DFT results

When MgInCu3Ag (R3m) is calculated with PBEsol, the density of states within about 0.2 eV of the Fermi energy is 0.430 states/eV per atom, the Hill-averaged shear modulus G_H is 37.51 GPa, the modulus of elasticity (Hill average) is 100.7 GPa, the C11 is 165.1 GPa, the C12 is 92.68 GPa and the C13 is 69.51 GPa.